MoMnInC (space group P-3m1)
functional: r2SCAN
electrons per atom (filled shells, In 5p): 2.2
band centre from the Fermi level (filled shells, In 5p): -3.98 eV
electrons per atom (filled shells, C 2p): 3.2
band centre from the Fermi level (filled shells, C 2p): -5.50 eV